crystal	symmetry	functional	remark	ionic contribution to the Pockels coefficient r33 [pm/V]	ionic contribution to the Pockels coefficient r13 [pm/V]	ionic contribution to the Pockels coefficient r51 [pm/V]
hexagonal beryllium sulfide	P63mc	r²SCAN	signs depend on the cell's orientation	0.86	-0.40	-0.40